crystal & system & method & remark & result \\
\hline
AlMe2Cl adsorbed on fluorinated rutile GeO2(110), with 5.6 terminal F and 5.6 bridging F per nm² & molecular adsorption, coverage 0.93 nm⁻² & RPBE-D3//r2SCAN+rVV10 & not checked against measurements; the gap nearly closes, so it's sensitive to the cell and method; depends on the slab's thickness; at best metastable, as a reacted form is lower in r2SCAN+rVV10 & energy of adsorption from one-half of an isolated [(CH3)2AlCl]2 molecule -0.22 eV \\
H-covered InP(001)-2×2 & reaction As4(g) → As4* (adsorption of a growth species), one H on each dimer, 1.39 nm² cell & RPBE//r2SCAN+rVV10 & not checked against measurements & adsorption energy (negative if bound) 0.30 eV \\